First-principles data

Q: What does LDA give for Nb₂Si (P6₃/mmc, #194)?
A: The volume is 15.5 Å³ per atom.

Task: estimate the r2SCAN result for SrAl2TeSe3 (Aem2).
Answer: volume 28.8 Å³ per atom

Task: estimate the r2SCAN result for InAl3P3As (P3m1).
Answer: volume 22.4 Å³ per atom

Q: What does r²SCAN+rVV10 give for In4AlPAs4 (Imm2)?
A: The electron effective mass is 0.05 electron masses.

Q: What does PBEsol give for Ba2ZnO2Cl2 (C2/m)?
A: The shear modulus (Hill average) is 18.35 GPa, the Young's modulus (Hill average) is 47.84 GPa, the Poisson's ratio (Hill average) is 0.304, the longitudinal speed of sound in a polycrystal is 3.729 km/s and the transverse speed of sound in a polycrystal is 1.980 km/s.

Task: estimate the HSE06 result for PtCu₅ (P2/m, #10).
Answer: density of states within about 0.4 eV of the Fermi level 0.220 states/eV per atom

Q: What does MACE-MPA-0 (machine-learned potential) give for KAg₂SbSe₄ (I4̄2m, #121) (ε_biax = +1% in the (100) plane)?
A: The volume is 30.4 Å³ per atom.

Task: estimate the PET-OMat-S (machine-learned potential) result for CdIn₂GeN₄ (I4̄2m, #121).
Answer: formation energy 0.01 eV per atom